| crystal | symmetry | case | theory | energy relative to the R3m ordering with 20% unlike pairs [meV atom⁻¹] |
|---|---|---|---|---|
| Cd2HgZn2Te5 | R3m | R3m order with 30% unlike pairs | DFT-PBEsol | -0.397 |
| Ge4S2SeTe | #160 | R3m chemical order, 30% hetero-pairs | PET-MAD-S 1.6 (machine-learned potential) | 0.812 |
| W2S3Se | R3m | R3m order with 5% unlike pairs | r2SCAN+D3(BJ)-ATM | 0.055 |
| Be2MgS5Zn2 | #160 | R3m chemical order, 30% hetero-pairs | CHGNet 0.3.0 (machine-learned potential) | -2.810 |